amorphous SiO2 with 4.1 OH/nm², band of the scissor of CH2 bonded to C and Si (one mode per cell) at the reacting site before the step O-H* + O-Si(nPr)Cl2* → (O)2Si(nPr)Cl* + HCl (earlier: Si(nPr)Cl3 binds at O-H and loses Cl as HCl), supercell cross-section 1.5 nm² by PBEsol (remark: not checked against measurements; one small patch, and a learned potential made the glass) => absolute IR intensity A per cell (E-field perpendicular to the surface) 0.1 km/mol